Computed values

GaGeTe(0001) with a Ge(111) overlayer
functional: r²SCAN+rVV10 with HSE06 band edges
valence offset (film less substrate): 0.0917 eV
conduction offset (film less substrate): -0.0413 eV

Fm-3m Rh(111) on I4/mmm WSi2(001)
functional: r²SCAN+rVV10
work of separation: 5.18 J/m²
shortest distance across: 2.27 Å
contact potential: 0.610 eV

Cu(001) on MgO(001) (rock salt structure)
functional: r²SCAN+rVV10
remark: this method failed a lab check: a work of adhesion's change between two substrates
work of separation: 0.760 J/m²
work of adhesion (at most twice the metal's surface energy): 0.763 J/m²
contact angle: 128 degrees
measured: Cu on MgO: work of adhesion = 1.92 J/m² ((100) face, solid metal particles, ultrahigh vacuum, adsorption calorimetry)

ScSb(100)/Sr₂TiO₄(001) contact
functional: r²SCAN+rVV10 with HSE06 band edges
remark: this method failed a lab check: a barrier's change between two metals on one substrate
electron barrier: 0.720 eV
hole barrier: 2.81 eV

Fdd2 Y3Ge5(010) on P63/mmc AlTi4N3(0001)
functional: r²SCAN+rVV10
work of separation: 3.35 J/m²
shortest distance across: 2.51 Å
contact potential: -1.03 eV

P-31m Ta2N(0001) on P-3m1 BaMg2Sb2(0001)
functional: r²SCAN+rVV10
remark: this method failed a lab check: work of separation
work of separation: 2.11 J/m²

I4mm BaSrTi2O6(110) [perovskite (100)] on P21/c Bi2O3(10-1)
functional: r²SCAN+rVV10 with HSE06 band edges
valence offset (film less substrate): -1.00 eV
conduction offset (film less substrate): -0.757 eV

junction between In₀.₂₅Ga₀.₇₅Sb and Al₀.₅₆₂₅Ga₀.₄₃₇₅Sb, coherently strained to (001)-oriented InP₀.₃₁₂₅Sb₀.₆₈₇₅
functional: HSE06 with spin–orbit coupling
electron barrier from the first layer into the second: 0.590 eV
hole barrier from the first layer into the second: 0.211 eV
calculated first layer's gap: 0.0990 eV
calculated second layer's gap: 0.901 eV

Ca₃AsN(110) deposited on ZrSiO₄(100)
functional: r²SCAN+rVV10
work of separation: 1.02 J/m²
shortest distance across: 2.37 Å
interface dipole: -1.10 eV

Ag(110) deposited on CaPtO₃(110)
functional: r²SCAN+rVV10
shortest distance across: 2.26 Å
interface dipole: -1.76 eV

vertical LaOBr/MoTe₂ heterostructure of monolayers
functional: HSE06 with r²SCAN's spin-orbit shift
calculated lower sheet's gap: 1.37 eV
calculated upper sheet's gap: 5.54 eV

Im-3m Ta(110) on F-43m CuI(110)
functional: r²SCAN+rVV10
remark: this method failed a lab check: work of separation
work of separation: 2.03 J/m²

Zn0.1875Cd0.8125Se/Zn0.3125Cd0.1875Mg0.5S0.4375Se0.5625 on InP(001)
functional: HSE06 with spin–orbit coupling
electron barrier from the first layer into the second: 0.808 eV
hole barrier from the first layer into the second: 0.542 eV
calculated first layer's gap: 1.46 eV
calculated second layer's gap: 2.81 eV

Pnma CaTiO3(100) on P42/mnm MgF2(100), fit 2
functional: r²SCAN+rVV10
work of separation: 1.51 J/m²
shortest distance across: 1.99 Å
interface dipole: -1.78 eV

junction between AlAs₀.₁₂₅Sb₀.₈₇₅ and InAs₀.₉₃₇₅Sb₀.₀₆₂₅, coherently strained to (001)-oriented InAs
functional: HSE06 with spin–orbit coupling
electron barrier from the first layer into the second: -1.35 eV
hole barrier from the first layer into the second: 0.0657 eV
calculated first layer's gap: 1.50 eV
calculated second layer's gap: 0.212 eV

Ag(110) deposited on NdCuS₂(001)
functional: r²SCAN+rVV10
shortest distance across: 2.42 Å
interface dipole: -0.0844 eV